Simulation summary

We ran ωB97M-V//ωB97X-D3(BJ) on the gas-phase oxygen transfer MoO2I2 + CO → MoOI2 + CO2 (remark: this method missed its lab check on activation energies) and found that its enthalpy barrier at 298 K with respect to the free reactants on the singlet potential energy surface is 125.1 kJ mol⁻¹.

When the gas-phase reaction BH2(SMe) → BH + MeSH is calculated with PBE0-D3(BJ) (remark: not checked against measurements; the saddle lies below the separated products), the enthalpy of activation, ΔH‡, at T = 298 K for one step is 407.7 kJ mol⁻¹ and the entropy change from reactants to transition state at 298 K and 1 bar, one step is 4 J/(mol K).

When the gas-phase protolysis SiH2Cl2 + CH3CH(CH3)OH → SiH2ClOCH(CH3)2 + HCl is calculated with ωB97M-V//ωB97X-D3(BJ) (remark: this method missed its lab check on activation energies), the enthalpy barrier at 298 K with respect to the free reactants on the singlet potential energy surface is 24.4 kJ mol⁻¹.

When the gas-phase reaction MoOF4 + SiCl(OSiH3)3 → MoOClF3 + SiF(OSiH3)3 (second reactant: a molecular model of a chloride; surface modeled: silica) is calculated with PW6B95-D3(BJ)//ωB97X-D3(BJ) (remark: not checked against measurements), the enthalpy barrier at 298 K with respect to the free reactants on the singlet potential energy surface is 47.6 kJ mol⁻¹.

When the gas-phase reaction Se(OEt)2 + NH3 → Se(NH2)(OEt) + EtOH is calculated with CCSD(T)//PBE0-D3(BJ) (remark: not checked against measurements; the barrier from the reactants' complex may be much higher), the single-step enthalpy of the transition state relative to separated reactants at 298 K is 139.5 kJ mol⁻¹.

When the gas-phase reaction TiCp2Me2 + H2 → TiCp2HMe + CH4 is calculated with CCSD(T)//ωB97M-V (remark: not checked against measurements), the single-step enthalpy of the transition state relative to separated reactants at 298 K is 86.1 kJ mol⁻¹.

We ran ωB97M-V//PBE0-D3(BJ) on the gas-phase reaction Ti(tBu)(NMe2)3 → TiH(NMe2)3 + Me2C=CH2 (remark: not checked against measurements) and found that its enthalpy of activation, ΔH‡, at T = 298 K for one step is 153.5 kJ mol⁻¹, its one-step free-energy barrier, ΔG‡, at T = 298 K and p = 1 bar is 155 kJ mol⁻¹, its one-step free-energy barrier, ΔG‡, at T = 500 K and p = 1 bar is 156 kJ mol⁻¹ and its one-step free-energy barrier, ΔG‡, at T = 700 K and p = 1 bar is 157 kJ mol⁻¹.

When the gas-phase formation of AlF2I and HF from AlF3 and HI by protonolysis is calculated with ωB97M-V//ωB97X-D3(BJ) (remark: this method missed its lab check on activation energies; the saddle lies below the separated products), the enthalpy barrier at 298 K with respect to the free reactants on the singlet potential energy surface is -5.2 kJ mol⁻¹.

When the addition channel of the gas-phase MoO2I2 + SiH4 reaction leading to MoO(SiH3)(OH)I2 is calculated with CCSD(T)//ωB97X-D3(BJ) (remark: not checked against measurements; its basis overbinds saddles with such heavy atoms, so the barrier is probably too low), the enthalpy barrier at 298 K with respect to the free reactants on the singlet potential energy surface is 171.6 kJ mol⁻¹.

We ran ωB97M-V//PBE0-D3(BJ) on the gas-phase reaction Ru(tBu-amd)2(CO)2 + NH3 → Ru(NH2)(tBu-amd)(CO)2 + HtBu-amd (tBu-amd: N,N'-di-tert-butylacetamidinato) (remark: not checked against measurements; the saddle lies below the separated products; the barrier from the reactants' complex may be much higher) and found that its single-step enthalpy of the transition state relative to separated reactants at 298 K is 70.8 kJ mol⁻¹, its one-step Gibbs free energy barrier at 298 K and 1 bar relative to the separated reactants is 121 kJ mol⁻¹, its one-step Gibbs free energy barrier at 500 K and 1 bar relative to the separated reactants is 155 kJ mol⁻¹ and its one-step Gibbs free energy barrier at 700 K and 1 bar relative to the separated reactants is 188 kJ mol⁻¹.

When the gas-phase reaction GeCl3(OEt) → GeCl3(OH) + C2H4 is calculated with ωB97M-V//PBE0-D3(BJ) (remark: not checked against measurements), the enthalpy of activation, ΔH‡, at T = 298 K for one step is 243.8 kJ mol⁻¹, the one-step free-energy barrier, ΔG‡, at T = 298 K and p = 1 bar is 241 kJ mol⁻¹, the one-step free-energy barrier, ΔG‡, at T = 500 K and p = 1 bar is 239 kJ mol⁻¹ and the one-step free-energy barrier, ΔG‡, at T = 700 K and p = 1 bar is 236 kJ mol⁻¹.

When the gas-phase reaction Pb(NEt2)2 → PbH(NEt2) + EtN=CHMe is calculated with CCSD(T)//PBE0-D3(BJ) (remark: not checked against measurements), the enthalpy of activation, ΔH‡, at T = 298 K for one step is 112.2 kJ mol⁻¹.